DFT results

C15 RbBi2, cell and coordinates from the r²SCAN meta-GGA / LAK + Boltzmann transport with a constant mean free path (remark: not checked against measurements; without dispersion, so weakly bound layers or chains may lie too far apart) / orbital MR (B ⊥ I, Bλ = 100 T nm, three-axis average) 3.7 % / orbital MR (B ⊥ I, Bλ = 1000 T nm, three-axis average) 81 % / relative resistivity change from orbital motion in a longitudinal magnetic field, averaged over three axes at Bℓ = 100 T nm 2.5 % / relative resistivity change from orbital motion in a longitudinal magnetic field, averaged over three axes at Bℓ = 1000 T nm 46 %
In4 Lu5 Ni2 in #55, at the r2SCAN equilibrium geometry, lattice constants ordered c < a < b / PBEsol + Boltzmann transport with a constant mean free path (remark: not checked against measurements) / orbital MR (B ⊥ I, Bλ = 100 T nm, three-axis average) 2.8 % / orbital MR (B ⊥ I, Bλ = 1000 T nm, three-axis average) 54 % / relative resistivity change from orbital motion in a longitudinal magnetic field, averaged over three axes at Bℓ = 100 T nm 1.3 % / relative resistivity change from orbital motion in a longitudinal magnetic field, averaged over three axes at Bℓ = 1000 T nm 18 %
B2 PdAl in #221, cell and coordinates from the r²SCAN meta-GGA / LAK + Boltzmann transport with a constant mean free path (remark: not checked against measurements) / orbital MR (B ⊥ I, Bλ = 100 T nm, three-axis average) 0.67 % / orbital MR (B ⊥ I, Bλ = 1000 T nm, three-axis average) 14 % / relative resistivity change from orbital motion in a longitudinal magnetic field, averaged over three axes at Bℓ = 100 T nm 0.12 % / relative resistivity change from orbital motion in a longitudinal magnetic field, averaged over three axes at Bℓ = 1000 T nm 5.5 %
NiAs-type PtPb, cell and coordinates from the r²SCAN meta-GGA / PBEsol + Boltzmann transport with a constant mean free path (remark: not checked against measurements) / orbital MR (B ⊥ I, Bλ = 100 T nm, three-axis average) 0.86 % / orbital MR (B ⊥ I, Bλ = 1000 T nm, three-axis average) 28 % / relative resistivity change from orbital motion in a longitudinal magnetic field, averaged over three axes at Bℓ = 100 T nm 0.50 % / relative resistivity change from orbital motion in a longitudinal magnetic field, averaged over three axes at Bℓ = 1000 T nm 15 %
Cd1 Ge1 Sr1 in #62, DFT-r2SCAN optimised structure, b0 < a0 < c0 / PBEsol + Boltzmann transport with a constant mean free path (remark: not checked against measurements) / orbital MR (B ⊥ I, Bλ = 100 T nm, three-axis average) 5.4 % / orbital MR (B ⊥ I, Bλ = 1000 T nm, three-axis average) 120 % / relative resistivity change from orbital motion in a longitudinal magnetic field, averaged over three axes at Bℓ = 100 T nm 1.6 % / relative resistivity change from orbital motion in a longitudinal magnetic field, averaged over three axes at Bℓ = 1000 T nm 16 %
La1 Rh1 Si3 in #107, cell and coordinates from the r²SCAN meta-GGA / LAK + Boltzmann transport with a constant mean free path (remark: not checked against measurements) / orbital MR (B ⊥ I, Bλ = 100 T nm, three-axis average) 0.79 % / orbital MR (B ⊥ I, Bλ = 1000 T nm, three-axis average) 31 % / relative resistivity change from orbital motion in a longitudinal magnetic field, averaged over three axes at Bℓ = 100 T nm 0.35 % / relative resistivity change from orbital motion in a longitudinal magnetic field, averaged over three axes at Bℓ = 1000 T nm 12 %
vulcanite CuTe in Pmmn, r2SCAN structure, axes a < b < c / r²SCAN+SOC + Boltzmann transport with a constant mean free path (remark: not checked against measurements; without dispersion, so weakly bound layers or chains may lie too far apart; the lattice has imaginary phonons at 295 K in one or more functionals) / orbital MR (B ⊥ I, Bλ = 100 T nm, three-axis average) 0.95 % / orbital MR (B ⊥ I, Bλ = 1000 T nm, three-axis average) 33 % / relative resistivity change from orbital motion in a longitudinal magnetic field, averaged over three axes at Bℓ = 100 T nm 0.93 % / relative resistivity change from orbital motion in a longitudinal magnetic field, averaged over three axes at Bℓ = 1000 T nm 19 %
Ni3 Sn1 in #59, r2SCAN-relaxed structure, a < c < b / HSE06 + Boltzmann transport with a constant mean free path (remark: not checked against measurements) / orbital MR (B ⊥ I, Bλ = 100 T nm, three-axis average) 1.3 % / orbital MR (B ⊥ I, Bλ = 1000 T nm, three-axis average) 31 % / relative resistivity change from orbital motion in a longitudinal magnetic field, averaged over three axes at Bℓ = 100 T nm 0.99 % / relative resistivity change from orbital motion in a longitudinal magnetic field, averaged over three axes at Bℓ = 1000 T nm 20 %